Calculations on cubic silver niobium telluride (Ag3NbTe4) (space group P-43m) with r2SCAN+rVV10 yield an E_form of -0.2 eV atom⁻¹. Calculations on trigonal aluminum selenide (Al2Se3) (space group P3m1) (calculated at 600 K) with r2SCAN+rVV10 yield a phonon thermal conductivity of 3.6 W/(m K), a kL (no isotope scattering) of 3.7 W/(m K), a polycrystalline lattice thermal conductivity (100 nm grain size) of 2.9 W/(m K), a lattice heat diffusivity of 2.1 mm²/s, a heat capacity at constant volume (Cv) of 1.76 MJ/(m³ K) and a heat-capacity-weighted relative anharmonic linewidth (% of phonon frequency) of 4.1.